Simulation summary

DFT-PBEsol predicts that α-trilithium nitride (-1.2% biaxial strain parallel to (0001)) has an a-axis lattice constant of 3.566 angstrom, a cell parameter along the c axis of 3.854 angstrom, a ρ of 1.363 g/cm3, an average nearest-neighbor distance of 1.993 angstrom, a d<sub>min</sub>(N–first shell) of 1.927 angstrom and a longest N–X distance (X = first-shell neighbor) of 2.059 angstrom. As measured, unstrained Li3N (P6/mmm) has a density of 1.28 g/cm³. As measured, unstrained Li3N (α, P6/mmm) has a = 3.648, c = 3.875 Å.
PET-OMAD-S (machine-learned potential) predicts that WPt<sub>4</sub> [I4/m] has an average volume per atom of 15.0 Å³/atom.
DFT-PBEsol gives Ca3PdCu [P21/m] an average volume per atom of 25.1 Å³/atom.
r2SCAN+rVV10 predicts that C<sub>6</sub>H<sub>4</sub>S<sub>4</sub> [P2<sub>1</sub>/c] (P = 1.5 GPa) has a calculated energy gap of 1.24 eV.
PET-MAD-S 1.6 (machine-learned potential) predicts that SrCu<sub>2</sub>O<sub>3</sub> [Pmmn] ((010)-plane biaxial strain: +1.6%, cell clamped out of plane) has a strain-induced change in total energy of 4.457 meV atom⁻¹ and an average in-plane normal stress (+ tensile, − compressive) of 3.263 GPa.
optPBE-vdW gives SrCu2Se4 [I41/a] (+3.6% biaxial strain in the (001) plane) an average volume per atom of 26.3 Å³/atom.
PET-MAD-S 1.6 (machine-learned potential) predicts that ordered Cd<sub>0.4</sub>Hg<sub>0.6</sub>S [R3m] (ε_[1-100] = -2.4%, uniaxial) has an average volume per atom of 25.7 Å³/atom.
DFT-HSE06 gives double perovskite strontium aluminum niobate (+1.5% biaxial strain parallel to (001)) an average electron effective mass of 0.90 m_0.
r2SCAN+rVV10 predicts that α-krypton(II) fluoride (P = 4 GPa) has an average electron effective mass of 0.89 m_0.
SevenNet-0 (machine-learned potential) gives Cd4ZnS4Se [R3m] (remark: without LO-TO splitting) a top zone-centre optical mode of 285 cm^-1.
DFT-PBEsol predicts that Mg<sub>2</sub>HgSe<sub>2</sub>Te [Cm] has a calculated energy gap of 1.03 eV.
DFT (LDA) predicts that Sc<sub>2</sub>Ag [I4/mmm] has a spectral reflectance at 589 nm of 57.12 %, a real refractive index (589 nm) of 1.924, an extinction coefficient k at 589 nm of 3.066, a real refractive index (193 nm) of 1.637 and an extinction coefficient k at 193 nm of 2.631.